Computed values

C₃₈H₅₂N₂Se₂ (No. 2) was studied in r²SCAN+D3(BJ) (remark: doubtful: the cell isn't fully relaxed), where its calculated E_g equals 1.76 eV. LaScOSe₂ (No. 129) was studied in DFT (r2SCAN), where its formation energy per atom equals -2.67 eV/atom. MgSn5S6 (C2/m) was studied in MACE-MPA-0 (machine-learned potential), where its lowest optical phonon frequency at Γ (imaginary shown as negative) equals -46.69 cm⁻¹. Within DFT-PBEsol, NbMo (No. 221) (uniaxial strain ∥ [110]: -2%) is found to have a cell volume per atom of 16.2 A^3/atom. CdSbO₂F (No. 11) (uniaxial strain ∥ [010]: +2%) was studied in HSEsol, where its calculated E_g equals 3.00 eV. Na₃Ag₃Bi₂ (No. 166) was studied in AM05, where its cell volume per atom equals 26.3 A^3/atom. Within DFT (r2SCAN), Ti₄IrNi₃ (No. 166) (-1.6% biaxial strain parallel to (0001)) is found to have a cell volume per atom of 13.6 A^3/atom. Within hybrid DFT (HSE06), ordered Sr₀.₅Ca₀.₅Ni₂F₆ (No. 12) is found to have an a-axis length of 11.43 angstrom, a b-axis length of 9.104 angstrom, a c-axis length of 5.251 angstrom, a density ρ of 4.038 g/cc, an average nearest-neighbor distance ⟨d_NN⟩ of 2.043 angstrom and a lattice angle β of the conventional cell of 117.3 deg. AgZnNbO₄ (No. 82) (+0.75% biaxial strain parallel to (001)) was studied in hybrid DFT (HSE06), where its a-axis length equals 5.263 angstrom, its c-axis length equals 8.595 angstrom, its density ρ equals 4.605 g/cc, its average nearest-neighbor distance ⟨d_NN⟩ equals 1.940 angstrom, its shortest bond length from Ag to its first coordination sphere equals 2.407 angstrom and its maximum first-shell Ag–neighbour separation r_max equals 2.407 angstrom. TaIr₃ (No. 139) was studied in AM05, where its DOS near E_F (about ±0.2 eV) equals 0.549 states/eV per atom. NiSiP2 (P-4m2) (P-4m2 order) was studied in BEEF-vdW, where its calculated E_g equals 0.00 eV. Within hybrid DFT (HSE06), Sr₂Cu₂Al (No. 166) is found to have a calculated E_g of 0.00 eV.